{"formula": "Na₆Zn₃Si₃Se₈S₄", "sg": "I4̄2m", "xc": "r2SCAN+rVV10", "volume [Å3/atom]": 21.3}
{"formula": "half-Heusler MgPtSb", "xc": "r²SCAN", "volume [Å3/atom]": 20.7}
{"formula": "CaTaO₂N (calcium tantalum oxynitride)", "sg": "P2₁2₁2₁", "xc": "HSE06+D3", "volume [Å3/atom]": 11.9}
{"formula": "MgIn8", "sg": "I4/mmm", "xc": "r2SCAN+rVV10", "volume [Å3/atom]": 24.9}